First-principles data

In3PAs2 (space group Pmm2); GFN1-xTB (tight binding); lowest optical phonon at the zone centre (negative if imaginary): 13.38 cm⁻¹
Sb₂SrZr (space group R-3m, #166); DFT-PBE; lowest optical phonon at the zone centre (negative if imaginary): 100.6 cm⁻¹
BaCaMn2O6 (space group P4/mmm); CHGNet 0.3.0 (machine-learned potential) (remark: not the ground state); lowest optical phonon at the zone centre (negative if imaginary): -96.87 cm⁻¹
ScRu3C (space group Pm-3m); DFT-PBE; lowest optical phonon at the zone centre (negative if imaginary): 123.4 cm⁻¹
HfS₄Sn (space group P-3m1, #164); optB88-vdW; lowest optical phonon at the zone centre (negative if imaginary): 22.58 cm⁻¹
Co₂Fe₃Mn (space group P-3m1, #164); SevenNet-0 (machine-learned potential); lowest optical phonon at the zone centre (negative if imaginary): 103.7 cm⁻¹
Ge5Si3 (space group P3m1); Tersoff (force field); lowest optical phonon at the zone centre (negative if imaginary): 78.84 cm⁻¹
marcasite-type FeSe2 (space group Pnnm), -1% biaxial strain in the (010) plane; LDA+U; lowest optical phonon at the zone centre (negative if imaginary): 146.6 cm⁻¹
A-type O₃Sc₂; DFT-PBEsol; lowest optical phonon at the zone centre (negative if imaginary): 187.1 cm⁻¹
KO₃Ta (space group Pm-3m, #221), -3% biaxial strain in the (001) plane; PET-OMat-S (machine-learned potential); lowest optical phonon at the zone centre (negative if imaginary): -178.6 cm⁻¹
CaCdO₄Sn₂ (space group Pm, #6); MACE-MPA-0 (machine-learned potential); lowest optical phonon at the zone centre (negative if imaginary): 53.36 cm⁻¹
NiAs-type PbPt; PET-OMAD-S (machine-learned potential); lowest optical phonon at the zone centre (negative if imaginary): 70.94 cm⁻¹
hexagonal Si₂W, -3.6% biaxial strain in the (0001) plane; PET-OMat-S (machine-learned potential); lowest optical phonon at the zone centre (negative if imaginary): 147.7 cm⁻¹
MoS₂Se₂W (space group P-6m2, #187), at 6 GPa; GFN1-xTB (tight binding); lowest optical phonon at the zone centre (negative if imaginary): 43.70 cm⁻¹
CaSeO4 (space group I41/a), on the lattice of CaMoO4; DFT (r2SCAN); lowest optical phonon at the zone centre (negative if imaginary): 147.3 cm⁻¹
CdTi₂ (space group I4/mmm, #139); DFT-PBE; lowest optical phonon at the zone centre (negative if imaginary): 99.85 cm⁻¹